Simulation summary

r2SCAN+SOC gives the (110) face of CsCl-type AgLa (Pm-3m, cubic) (8.0 Å film) a density of states within about 0.2 eV of the Fermi energy of 1.021 states/eV per atom.

PBEsol gives the (100) face of Pd<sub>2</sub>SrP<sub>4</sub> (I4/mmm, tetragonal) (10.3 Å film) a density of states within about 0.2 eV of the Fermi energy of 0.198 states/eV per atom.

WC gives the (110) surface of Au4Sn2Bi3 (C2/m) (7.9 Å film) a density of states within about 0.2 eV of the Fermi energy of 0.368 states/eV per atom.

HSE06 gives a (10-10) film of Pd<sub>2</sub>LaMgGe<sub>2</sub> (about 8 Å thick (on the ordered crystal's own axes), with Pt for the outermost Pd) a density of states within about 0.2 eV of the Fermi energy of 0.342 states/eV per atom.

v2-sregTM predicts that the (100) face of IrMnCaGe<sub>2</sub> (I-4m2, tetragonal) (8.0 Å film) has a density of states within about 0.2 eV of the Fermi energy of 0.483 states/eV per atom, a spin polarization around the Fermi energy of 10.74 % and a largest local spin magnetic moment μ<sub>spin</sub> of 3.447 Bohr magnetons.

PBEsol predicts that the (10-11) face of Co<sub>2</sub>Ir<sub>2</sub>Ru (R-3m, rhombohedral) (9.1 Å film) has a density of states within about 0.2 eV of the Fermi energy of 1.522 states/eV per atom, a spin polarization around the Fermi energy of -15.03 % and a largest local spin magnetic moment μ<sub>spin</sub> of 1.618 Bohr magnetons.

TASK gives Al<sub>8</sub>In (I4/mmm, tetragonal) a density of states within about 0.2 eV of the Fermi energy of 0.351 states/eV per atom.

PBEsol predicts that the (10-10) face of Pt<sub>2</sub>RuSc<sub>3</sub> (P-3m1, trigonal) (15.8 Å film) has a density of states within about 0.2 eV of the Fermi energy of 0.522 states/eV per atom.

LDA gives the (101) face of Sn<sub>2</sub>Rh (I4/mcm, tetragonal) (8.5 Å film) (remark: doubtful) a density of states within about 0.2 eV of the Fermi energy of 0.563 states/eV per atom.

PBEsol predicts that the (010) face of Al<sub>5</sub>Ru<sub>6</sub>W (Cmmm, orthorhombic) (12.7 Å film) has a density of states within about 0.2 eV of the Fermi energy of 0.666 states/eV per atom.

PBEsol gives the (11-20) face of NiPdFeMn (P3m1, trigonal) (5.1 Å film) a density of states within about 0.2 eV of the Fermi energy of 1.036 states/eV per atom, a spin polarization around the Fermi energy of -10.44 % and a largest local spin magnetic moment μ<sub>spin</sub> of 3.650 Bohr magnetons.

r2SCAN+SOC gives the (110) face of Sn<sub>2</sub>InPd<sub>2</sub>RhY<sub>3</sub> (Amm2, orthorhombic) (7.1 Å film) a density of states within about 0.2 eV of the Fermi energy of 0.465 states/eV per atom.